PW91 run on monoclinic Ge3SiO8 (P2/m, #10), (010) biaxial strain, ε = +1.6% finished: electron effective mass = 0.28 electron masses
LDA run on tetragonal GaAlP2 (P-4m2, #115), (001) biaxial strain, ε = +1% (remark: doubtful) finished: electron effective mass = 0.28 electron masses
r2SCAN+D3(BJ) run on trigonal Ga2AlAs3 (P3m1, #156), fixed Ga2AlP3 cell finished: electron effective mass = 0.34 electron masses
vdW-DF-C09 run on orthorhombic ScBN2 (Aem2, #39), fixed GaBN2 cell finished: electron effective mass = 0.49 electron masses
GGA-PBEsol run on tetragonal InVO4 (I41/a, #88), uniaxial strain ∥ [110]: +1.5%, transverse dimensions constant finished: electron effective mass = 1.12 electron masses
GGA-PBEsol run on monoclinic TaIrO4 (P21/c, #14), pressure: 5 GPa (remark: doubtful: the gap is so narrow that the bands may be inverted) finished: electron effective mass = 0.99 electron masses
GGA-PBEsol run on hexagonal BaAlBO3F2 (P-62c, #190), -1.5% [0001] uniaxial strain finished: electron effective mass = 0.45 electron masses
PBE+D3(BJ) run on In3GaTe2Se2 (P3m1), -2% uniaxial strain along [1-100] finished: electron effective mass = 0.07 electron masses
r²SCAN run on tetragonal AlSiGeTaO8 (I-4m2, #119), (001) biaxial strain, ε = -0.5% finished: electron effective mass = 1.08 electron masses
r²SCAN run on AlN, +0.5% [0001] uniaxial strain finished: electron effective mass = 0.31 electron masses
GGA-PBEsol run on alpha-NaS finished: electron effective mass = 0.35 electron masses
r2SCAN+rVV10 run on tetragonal CaAl2HfO6 (P4/mmm, #123), fixed SrAl2HfO6 cell finished: electron effective mass = 0.60 electron masses
GGA-PBE run on rhombohedral Ga7PAs6 (R3m, #160), biaxially strained by -3.6% in the (0001) plane, cell otherwise fixed finished: electron effective mass = 0.05 electron masses
GFN1-xTB (tight binding) run on GeSi4 (R3m), -1.5% biaxial strain in the (0001) plane finished: electron effective mass = 0.34 electron masses
GGA-PBE run on Sn3HfTi2O9 (P4mm) finished: electron effective mass = 1.12 electron masses
GGA-PBEsol run on monoclinic BaCaHf2O6 (Pm, #6), uniaxial strain ∥ [010]: +2.25%, transverse dimensions constant finished: electron effective mass = 0.56 electron masses